Simulation summary

Formula & Space group & System & Method & Result \\
\hline
ScB3O6 & Ibam & temperature: 300 & DFT-HSE06 & largest eigenvalue of the κ$_{l}$ tensor at 300 K (HSE06 + BTE) 9.23 W/(m·K); orientation-averaged phonon thermal conductivity at 300 K excluding phonon-isotope scattering (BTE with the HSE06 hybrid functional) 6.50 W/(m·K); four-phonon scattering fraction for heat-carrying phonons at 300 K (BTE, HSE06) 8.9 %; phonon MFP at 50% of cumulative κ$_{L}$ at 300 K from the HSE06 Boltzmann transport equation 9.7 nm; κ$_{lat}$ (a axis, 300 K, HSE06 BTE) 4.83 W/(m·K); BTE-calculated LTC along the b axis at 300 K using HSE06 4.96 W/(m·K) \\
AlBN2 & Pmc21 & - & DFT-HSE06 & largest eigenvalue of the κ$_{l}$ tensor at 300 K (HSE06 + BTE) 80.36 W/(m·K); HSE06 gain in phonon thermal conductivity at 300 K on removing isotope scattering 1.41 % \\
TiSnO$_{4}$ & #35 & - & DFT-HSE06 & largest eigenvalue of the κ$_{l}$ tensor at 300 K (HSE06 + BTE) 16.71 W/(m·K) \\
Sr$_{3}$GeN$_{3}$ & #148 & - & DFT-HSE06 & largest eigenvalue of the κ$_{l}$ tensor at 300 K (HSE06 + BTE) 4.89 W/(m·K) \\
Ba$_{3}$GaN$_{3}$ & #176 & - & DFT-HSE06 & largest eigenvalue of the κ$_{l}$ tensor at 300 K (HSE06 + BTE) 3.19 W/(m·K); HSE06 gain in phonon thermal conductivity at 300 K on removing isotope scattering 0.4 % \\
Nd3TmO6 & R-3 & - & DFT-HSE06 & largest eigenvalue of the κ$_{l}$ tensor at 300 K (HSE06 + BTE) 10.09 W/(m·K) \\
CaGe4O9 & C2 & - & DFT-HSE06 & largest eigenvalue of the κ$_{l}$ tensor at 300 K (HSE06 + BTE) 7.75 W/(m·K) \\
stannite-type CCdTS & - & - & DFT-HSE06 & largest eigenvalue of the κ$_{l}$ tensor at 300 K (HSE06 + BTE) 6.75 W/(m·K) \\
MgO & Fm-3m & - & DFT-HSE06 & largest eigenvalue of the κ$_{l}$ tensor at 300 K (HSE06 + BTE) 54.27 W/(m·K) \\
Al4SiO8 & C2/m & - & DFT-HSE06 & largest eigenvalue of the κ$_{l}$ tensor at 300 K (HSE06 + BTE) 42.67 W/(m·K) \\